DFT results

DFT-PBEsol run on Rb2SBr4 (I4/mmm), +4.5% shear deformation between [100] and [001] finished: energy relative to the unstrained cell = 1.477 meV/atom, shear stress = 0.290 GPa
PET-OMat-S (machine-learned potential) run on RuCo3GeSi3 (R3), -1% (0001) biaxial strain finished: energy relative to the unstrained cell = 2.614 meV/atom, mean in-plane stress, positive in tension = -3.563 GPa
PET-OMAD-S+D3(BJ) (machine-learned potential) run on In2AlTeSe2 (Cm), -3% biaxial strain in the (001) plane finished: energy relative to the unstrained cell = 14.19 meV/atom, mean in-plane stress, positive in tension = -2.838 GPa
PET-OMAD-S (machine-learned potential) run on ZnS (P63mc), +1.2% uniaxial strain along [11-20] finished: energy relative to the unstrained cell = 0.784 meV/atom, uniaxial stress, positive in tension = 1.089 GPa
r²SCAN+D3(BJ)-ATM run on K2CdTiO4 (I-4), +1.12% shear deformation between [001] and [110] finished: energy relative to the unstrained cell = 0.141 meV/atom, shear stress = 0.237 GPa
PET-MAD-S 1.6 (machine-learned potential) run on orthorhombic MoB, (100)-plane biaxial strain: +1%, cell clamped out of plane finished: energy relative to the unstrained cell = 3.771 meV/atom, mean in-plane stress, positive in tension = 5.770 GPa
MACE-MPA-0 (machine-learned potential) run on Cu2ZnSi2 (C2/m), -2% (001) biaxial strain finished: energy relative to the unstrained cell = 4.894 meV/atom, mean in-plane stress, positive in tension = -2.635 GPa
MACE-MPA-0 (machine-learned potential) run on Ba2TlNbO6 (R-3), under uniaxial strain of +1.6% in the [0001] direction, other dimensions fixed finished: energy relative to the unstrained cell = 2.145 meV/atom, uniaxial stress, positive in tension = 2.709 GPa
r²SCAN+D3(BJ) run on SnPt2S2Se4 (P3m1), under uniaxial strain of -2.4% in the [1-100] direction finished: energy relative to the unstrained cell = 4.882 meV/atom, uniaxial stress, positive in tension = -2.970 GPa
PET-OMat-S (machine-learned potential) run on CoNi5 (C2/m), -1% (001) biaxial strain finished: energy relative to the unstrained cell = 2.969 meV/atom, mean in-plane stress, positive in tension = -4.527 GPa
DFT-r2SCAN run on ordered Ga0.25In0.25Al0.5N (C2/m), under uniaxial strain of -1.5% in the [001] direction finished: energy relative to the unstrained cell = 2.794 meV/atom, uniaxial stress, positive in tension = -6.042 GPa
CHGNet 0.3.0 (machine-learned potential) run on KUCuS3 (Cmcm), +1% uniaxial strain along [001] finished: energy relative to the unstrained cell = 0.345 meV/atom, uniaxial stress, positive in tension = 0.491 GPa
DFT-r2SCAN run on Hf2Zr2CN3 (P3m1), +3% biaxial strain in the (0001) plane (remark: doubtful) finished: energy relative to the unstrained cell = 39.03 meV/atom
TM run on Sr2CaMgCl8 (Cmmm), +1% biaxial strain in the (100) plane finished: energy relative to the unstrained cell = 1.089 meV/atom, mean in-plane stress, positive in tension = 0.728 GPa
GFN1-xTB (tight binding) run on ordered Bi2S0.5Se0.5Te2 (R3m), under uniaxial strain of -2% in the [11-20] direction finished: energy relative to the unstrained cell = 0.806 meV/atom, uniaxial stress, positive in tension = -0.599 GPa
rev-vdW-DF2 run on GeSb2S4 (R3m), -0.8% (0001) biaxial strain finished: energy relative to the unstrained cell = 1.077 meV/atom, mean in-plane stress, positive in tension = -0.848 GPa